[HSE06 on r2SCAN+rVV10 geometries] perovskite SrTiO3 with 2 Ba for Sr and 2 Zr for Ti in 8 formula units, one quasi-random cell, stress-free (remark: not checked against measurements): energy measured from the phase-separated perovskites 0.75 SrTiO3 + 0.25 BaZrO3 = 123.3 meV per formula unit